{"compound": "Sm2YCdZn4", "space_group": "R-3m", "method": "PET-OMat-S (machine-learned potential)", "E_f [eV atom⁻¹]": -0.33}
{"compound": "Bi₄Se₃", "space_group": "R3̄m", "method": "PET-OMAD-S (machine-learned potential)", "E_f [eV atom⁻¹]": -0.27}
{"compound": "ilmenite silver antimonate", "method": "PBEsol", "remark": "doubtful: it includes the strain energy of another functional's geometry", "E_f [eV atom⁻¹]": -1.05}
{"compound": "Hf₂Ti₃VN₆", "space_group": "Cm", "method": "SevenNet-0 (machine-learned potential)", "E_f [eV atom⁻¹]": -1.65}
{"compound": "Eu3Pd4Cd8", "space_group": "Fm-3m", "method": "PBE+U", "E_f [eV atom⁻¹]": -0.42}
{"compound": "scandium tantalate (ScTaO₄)", "space_group": "P4̄m2", "method": "PBEsol", "E_f [eV atom⁻¹]": -3.17}
{"compound": "Ba2AlNbSe6", "space_group": "P4/mmm", "method": "PET-OMat-S (machine-learned potential)", "E_f [eV atom⁻¹]": -1.15}
{"compound": "MgSnO₂", "space_group": "P4mm", "method": "LDA", "E_f [eV atom⁻¹]": -2.06}
{"compound": "silver gallium oxide (AgGaO₂)", "space_group": "P4/mmm", "method": "MACE-MPA-0 (machine-learned potential)", "remark": "doubtful: it includes the strain energy of another functional's geometry", "E_f [eV atom⁻¹]": -0.83}
{"compound": "PbZn4S5", "space_group": "R3m", "method": "PW91", "E_f [eV atom⁻¹]": -0.71}
{"compound": "AgAuRe2O8", "space_group": "I-4", "method": "PBE", "remark": "doubtful: it includes the strain energy of another functional's geometry", "E_f [eV atom⁻¹]": -1.15}
{"compound": "CuAgCl₂", "space_group": "P4/mmm", "method": "PET-MAD-S 1.6 (machine-learned potential)", "E_f [eV atom⁻¹]": -0.47}
{"compound": "Pt3NiSiGe3", "space_group": "Pm", "method": "r²SCAN", "E_f [eV atom⁻¹]": -0.47}
{"compound": "LiIn₃", "space_group": "P6₃/mmc", "method": "r²SCAN", "E_f [eV atom⁻¹]": -0.19}
{"compound": "AlBNP", "space_group": "P3m1", "method": "PBE", "E_f [eV atom⁻¹]": -0.74}
{"compound": "orthorhombic tungsten diphosphide", "method": "optB86b-vdW", "remark": "doubtful: it includes the strain energy of another functional's geometry", "E_f [eV atom⁻¹]": -0.41}